Simulation summary

Formula  System  Theory  Remark  Total energy minus that of the AbA BcB stacking sequence [meV per unit cell]  Distance from the top atomic plane of the lower layer to the bottom atomic plane of the upper layer [Å]
parallel bilayer of trigonal prismatic WS2 with metal over metal and anion over anion  anion sites in capitals, lowest plane first, at a biaxial strain of -1%  optB86b-vdW  not checked against measurements; sensitive to the choice of valence shells  63.39  3.652